Calculated properties

According to r²SCAN, the (111) surface of LaB6 in Pm-3m (4.8 Å film) (remark: doubtful: it includes the strain energy of another functional's geometry) has a surface energy σ of 1.71 J/m².

As measured, the (110) surface of GaP (F-43m) has a surface energy of 1.9 J/m² (zinc-blende, (110) face). According to PBEsol+D3(BJ), the (110) surface of zinc-blende GaP in F-43m (3.8 Å film) has a surface energy σ of 0.95 J/m².

At the MACE-MPA-0 (machine-learned potential) level, a (10-10)-oriented hexagonal close-packed Ru surface (7.1 Å thick film) shows a surface energy σ of 2.86 J/m².

At the revPBE level, a (11-20)-oriented MgCu<sub>3</sub> surface in R-3m, rhombohedral (6.8 Å thick film) (remark: doubtful: it includes the strain energy of another functional's geometry) shows a surface energy σ of 1.07 J/m².

According to PET-OMat-S+D3(BJ) (machine-learned potential), the (010) surface of orthorhombic ZnSb in Pbca (11.5 Å film) has a surface energy σ of 0.60 J/m².

At the PET-MAD-S 1.6 (machine-learned potential) level, a (100)-oriented Rb<sub>2</sub>PtS<sub>2</sub> surface in Immm, orthorhombic (3.7 Å thick film) shows a surface energy σ of 0.67 J/m².

According to GGA-PBE, a (0001)-oriented AgAl surface in R-3m, rhombohedral (9.0 Å thick film) has a surface energy σ of 0.81 J/m².

At the PET-OMat-S (machine-learned potential) level, a (10-10)-oriented alpha-Ta<sub>2</sub>C surface (5.4 Å thick film) shows a surface energy σ of 3.14 J/m².

According to r²SCAN+D3(BJ)-ATM, a (010)-oriented ordered Sr<sub>0.5</sub>Ca<sub>0.5</sub>Zn<sub>2</sub>P<sub>2</sub> surface in C2/m, monoclinic (4.0 Å thick film) has a surface energy σ of 0.88 J/m².

At the GGA-PBE level, a (001)-oriented ZrAs<sub>2</sub> surface in Pnma, orthorhombic (18.2 Å thick film) shows a surface energy σ of 1.20 J/m².

At the GGA-PBE level, a (11-20)-oriented PtNiAl<sub>3</sub> surface in P3m1, trigonal (4.1 Å thick film) shows a surface energy σ of 1.50 J/m².

At the PET-MAD-S 1.6 (machine-learned potential) level, a (11-20)-oriented ordered In<sub>0.4</sub>Ga<sub>0.4</sub>Al<sub>0.2</sub>Sb surface in R3m, rhombohedral (9.0 Å thick film) shows a surface energy σ of 0.51 J/m².

At the GGA-PBE level, a (110)-oriented Ti<sub>2</sub>N<sub>2</sub>O surface in Cmc2<sub>1</sub>, orthorhombic (20.8 Å thick film) (remark: doubtful: the cells may differ in a second way, such as a distortion that only some of them made, so their differences needn't come from the stated change) shows a surface energy σ of 0.27 J/m².

According to GGA-PBE, a (0001)-oriented trigonal Te surface (11.9 Å thick film) (remark: doubtful: it includes the strain energy of another functional's geometry) has a surface energy σ of 0.21 J/m².

According to vdW-DF-cx, a (11-20)-oriented Na<sub>6</sub>SbBi surface in P-6m2, hexagonal (13.4 Å thick film) (remark: doubtful: it includes the strain energy of another functional's geometry) has a surface energy σ of 0.44 J/m².

Measurements on Cu (Fm-3m) find a mean surface energy of 1.725 J/m² (crystal-vapour). According to GGA-PBEsol, the (001) surface of Cu in Fm-3m (3.6 Å film) (remark: doubtful: it includes the strain energy of another functional's geometry) has a surface energy σ of 1.77 J/m².